1. Ni2MoCrTi4 [P4/mmm, No. 123]: DFT (r2SCAN) (remark: doubtful: the cells may be in different spin or electronic states, so their differences needn't come from the stated change) E_form -0.20 eV atom⁻¹
2. Ga5InAg [P4/mmm, No. 123]: PET-MAD-S 1.6 (machine-learned potential) E_form 0.10 eV atom⁻¹
3. Ga2ZnLiSc4 [P4/mmm, No. 123]: DFT (r2SCAN) E_form -0.50 eV atom⁻¹
4. In12Mn [Im-3, No. 204]: DFT (PBEsol) E_form 0.06 eV atom⁻¹
5. Ir7Ta [Fm-3m, No. 225]: MS-B86bl E_form -0.30 eV atom⁻¹
6. In5Cu8Ni [Amm2, No. 38]: DFT (r2SCAN) E_form 0.05 eV atom⁻¹
7. PtNbS3Se [P3m1, No. 156]: DFT (LDA) (remark: doubtful: it includes the strain energy of another functional's geometry) E_form -0.76 eV atom⁻¹
8. Al4CoGd2Si2 [I4/mmm, No. 139]: PET-OMat-S (machine-learned potential) E_form -0.63 eV atom⁻¹